Within r2SCAN, Ba2PdZrO6 (barium palladium zirconium oxide) in Fm-3m (absolute temperature 600 K) is found to have a median free path (heat carriers) of 20 nm, a median speed (heat carriers) of 3.2 km/s and a median lifetime (heat carriers) of 4.9 ps.

Within r2SCAN with spin–orbit coupling, p-type carriers in PtSe (platinum selenide) in P4_2/mmc (remark: The undoped crystal's own electrons and holes change the coefficient by 10 μV/K or more up to 10¹⁸ per cm³ at 300 K, up to 10¹⁹ at 600 K and up to 10²⁰ at 900 K, and the second set's often at heavier doping and lower temperature too. Those values hang on the gap, and on giving electrons and holes the same relaxation time. r2SCAN usually makes a gap too narrow. HSE06 gives these bands a gap of 1.07 eV) is found to have a Seebeck coefficient at 600 K (doping 1e+18 per cm³) of 78 μV/K, a Seebeck coefficient at 600 K (doping 1e+19 per cm³) of 242 μV/K, a Seebeck coefficient at 600 K (doping 1e+20 per cm³) of 337 μV/K and a Seebeck coefficient at 600 K (doping 1e+21 per cm³) of 163 μV/K.

Within r2SCAN with spin–orbit coupling, electrons in LiCaN in Pnma is found to have a Seebeck coefficient at 600 K (doping 1e+18 per cm³) of -440 μV/K, a Seebeck coefficient at 600 K (doping 1e+19 per cm³) of -247 μV/K and a Seebeck coefficient at 600 K (doping 1e+20 per cm³) of -90 μV/K.

Li2Ga2GeS6 in Fdd2 was studied in r2SCAN, where its highest phonon frequency equals 426 cm-1, its highest longitudinal phonon frequency at gamma equals 426 cm-1, its mean phonon frequency equals 227 cm-1, its Debye temperature of the mean phonon frequency equals 436 K, its widest phonon gap equals 20 cm-1 and its zero point energy equals 42.2 meV/atom.

Cs2CrF6 (cesium chromium fluoride) in Fm-3m was studied in r2SCAN+U, where its rms displacement along one axis at 298 K (Cs) equals 0.165 Å, its rms displacement along one axis at 298 K (Cr) equals 0.146 Å and its rms displacement along one axis at 298 K (F) equals 0.180 Å.

K5ScO4 (potassium scandium oxide) in Pmmn (absolute temperature 300 K) was studied in r2SCAN, where its cubic forces at classical thermal displacements percent of harmonic equals 22, its four phonon percent of heat carrying phonons scattering equals 9 and its tunnelling percent of conductivity equals 20.

Sm2US5 (samarium uranium sulfide) in Pnma (absolute temperature 600 K) was studied in r2SCAN, where its median free path (heat carriers) equals 19 nm, its median speed (heat carriers) equals 2.3 km/s and its median lifetime (heat carriers) equals 7.0 ps.

orthorhombic MgSiN2 in Pna2_1 was studied in r2SCAN, where its rms displacement along one axis at 298 K (Mg) equals 0.069 Å, its rms displacement along one axis at 298 K (Si) equals 0.052 Å and its rms displacement along one axis at 298 K (N) equals 0.062 Å.

Within r2SCAN, Na3ReO5 (sodium rhenium oxide) in P3_121 (remark: signs depend on the cell's orientation) is found to have an electrons' part of the Pockels coefficient (r41) of 0.00 pm/V and an electrons' part of the Pockels coefficient (r11) of -0.21 pm/V.

scheelite-type SmAsO4 (absolute temperature 600 K) was studied in r2SCAN, where its median free path (heat carriers) equals 20 nm, its median speed (heat carriers) equals 3.0 km/s and its median lifetime (heat carriers) equals 5.1 ps.

Nd4O4Se3 in Amm2 (absolute temperature 600 K) was studied in r2SCAN, where its frequency below which heat is carried in 100 nm grains (50%) equals 67 cm-1 and its frequency below which heat is carried in 100 nm grains (90%) equals 361 cm-1.

Within r2SCAN+U, Ca2MnO3(PO4) in Cm (remark: has imaginary modes) is found to have a most imaginary phonon frequency of -47 cm-1, a highest phonon frequency of 1117 cm-1 and a highest longitudinal phonon frequency at gamma of 1111 cm-1.